Calculated properties

Task: estimate the G0W0@r²SCAN + r²SCAN relaxation energies result for an iridium dopant on a germanium site in rutile GeO2 (P42/mnm, #136) (remark: spin-orbit coupling matters here, and is left out; less sure for a partly filled d or f shell; the host's gap may be too narrow; not converged with the cell's size; not checked against measurements).
Answer: ε(−/0) − Ev 3.21 eV